At the r2SCAN meta-GGA level, a neutral missing Ge atom (site 2 of 2) in alpha-Ge$_3$N$_4$ (28-atom cell) shows an average displacement of first-nearest-neighbor atoms away from the defect site of 0.064 Å and a largest host-atom relaxation distance of 0.392 Å.
At the GGA-PBEsol level, a neutral Ca vacancy in CaSrF4 [R-3m] (24-atom cell, from the pure elements) shows an E$_{form}$ of 13.87 eV.
According to GGA-PBE, the (001) surface of CoCu [P2/m] (18.2 Å film) has an E$_{vac}$ − E$_F$ of 4.87 eV.
According to GGA-PBE, the (010) surface of Pb2ZrTiO6 [Amm2] (12.0 Å film) has an average distance from each atom to its closest neighbor of 2.028 Å, a slab thickness d between the centres of the outermost atoms of 11.58 Å and a shortest interatomic distance of 1.730 Å.
According to vdW-DF2, Cl replacing O (next to 2 Ta) in TaNbO$_5$ (tantalum niobium oxide) [Pm] (1 in 20) (remark: doubtful: it includes the strain energy of another functional's geometry) has an energy of substitution of 3.42 eV.
At the GGA-PBEsol level, the (110) surface of V2MoRu [Fm-3m] (4.2 Å film) shows a surface formation energy of 2.96 J m-2.
At the GGA-PBE level, B20 NiSi [P2$_1$3] shows a near-Fermi-level density of states (DOS, window half-width ≈ 0.2 eV) of 0.333 states/eV per atom.
According to SevenNet-0 (machine-learned potential), CrSn$_2$ intermetallic [P6$_4$22] has an E$_{form}$ of 0.34 eV atom⁻¹.
According to GGA-PBEsol, P replacing Ge (next to 3 Ge and 1 Sn) in SnGe$_2$ (tin germanide) [P3m1] (1 in 16) has a near-Fermi-level density of states (DOS, window half-width ≈ 0.4 eV) of 0.148 states/eV per atom.
According to r2SCAN+rVV10, the (110) facet of NbCoPb intermetallic [F$\bar{4}$3m] (10.6 Å film) has an E$_{vac}$ − E$_F$ of 4.39 eV.
According to GLLB-SC, CdSnI$_2$Br$_2$ [C2/m] has an electron band mass of 0.74 m₀.
According to r2SCAN meta-GGA, CdAlGaSe$_4$ (cadmium aluminum gallium selenide) [C2] has a calculated energy gap of 2.16 eV.
At the HSE06@PBE level, MgSnO$_2$ (magnesium tin oxide) [Pm] shows a calculated widest DOS gap near the Fermi level E$_F$ of 2.252 eV and a calculated electronic gap between occupied and empty levels of 2.252 eV.
According to GGA-PBEsol, ordered W$_{0.5}$Mo$_{0.5}$Si$_2$(100) surface [C2/m] (7.8 Å film) has an average distance from each atom to its closest neighbor of 2.531 Å, a slab thickness d between the centres of the outermost atoms of 6.303 Å and a shortest interatomic distance of 2.519 Å.
According to GGA-PBEsol, AuInSn$_2$ intermetallic [P4/mmm] has a bulk modulus of 60 GPa.
According to GGA-PBE, VMoN2 [P-3m1] has a lattice parameter a of 5.621 Å and a c of 5.502 Å.
At the RPBE level, Hf$_4$ZrSc$_3$Si$_4$Ge$_4$ [Cm] shows a calculated energy gap of 0.00 eV.
According to GGA-PBEsol, Pd$_2$Ni$_3$ intermetallic [C2/m] has a lattice parameter a of 8.614 Å, a lattice parameter b of 2.625 Å, a c of 6.340 Å, a density of 10.60 g/cm3, an average distance from each atom to its closest neighbor of 2.507 Å and an interaxial angle β in the conventional cell of 121.8 deg.
According to r2SCAN meta-GGA, Pb replacing Au in Sc$_2$Au$_2$SnGe (scandium gold tin germanide) [P$\bar{4}$m2] (25% Pb) has a lattice parameter a of 4.667 Å, a c of 6.363 Å, a mean distance between the dopant and its 8 nearest neighbours of 3.021 Å and a relative change in volume per atom of 8.087 %.
At the GGA-PBE level, Nb replacing Ge in Zn$_2$HfGeO$_6$ [R3] (1 in 4) shows a net μ$_{spin}$ per cell of 0.926 μ_B and a largest local spin magnetic moment μ$_{spin}$ of 0.398 μ_B.
According to r2SCAN meta-GGA, a neutral missing Ga atom in YGa$_2$ intermetallic [P6/mmm] (24-atom cell, Ga-rich) has an E$_{form}$ of 1.95 eV.
At the r2SCAN meta-GGA level, Br replacing Te in SnTe$_2$ (tin telluride) [Pa$\bar{3}$] (1 in 16) (remark: doubtful: it includes the strain energy of another functional's geometry) shows an energy of substitution of -1.25 eV.
According to PBE+D3, the (11-20) surface of Hg2STe [R3m] (4.3 Å film) has a VBM depth below vacuum of 5.12 eV.
At the SevenNet-0 (machine-learned potential) level, the (001) facet of YNbO$_4$ (yttrium niobium oxide) [P2/c] (10.6 Å film) shows a surface formation energy of 0.84 J m-2.